Task: estimate the r²SCAN result for the tetragonal Ta2MoIr (221) surface in No. 131.
Answer: surface formation energy 2.97 J m-2

Q: What does r²SCAN give for the tetragonal Cu4ZrS4 (105) surface in No. 121?
A: The surface formation energy is 0.21 J m-2.

Q: What does r2SCAN+rVV10 give for the rhombohedral Ti8O13 (10-11) surface in No. 148?
A: The surface formation energy is 1.13 J m-2.

Q: What does r²SCAN give for the orthorhombic Tb2GaTe (010) surface in No. 63?
A: The surface formation energy is 0.29 J m-2.

Q: What does r²SCAN give for the (311) surface of ZrOsBe4 in F-43m (remark: may be polar)?
A: The surface formation energy is 2.87 J m-2.

Q: What does r²SCAN give for the monoclinic Cu8Mg4Ge4Te15Se (30-1) surface in No. 8 (remark: may be polar)?
A: The surface formation energy is 0.40 J m-2.

Q: What does r2SCAN+rVV10 give for the rhombohedral Ba2BN2Br (10-11) surface in No. 166?
A: The surface formation energy is 0.61 J m-2.

Task: estimate the r2SCAN+rVV10 result for the (111) surface of C2H6N4S2 in C2/c.
Answer: surface formation energy 0.22 J m-2